Computed values

| crystal | space group | case | method | remark | spin polarization near the Fermi level [%] |
|---|---|---|---|---|---|
| Co5Ga4Al(1 0 1) slab | P4/mmm, tetragonal | 11.1-Å-thick slab | DFT (LDA) | doubtful | -30.46 |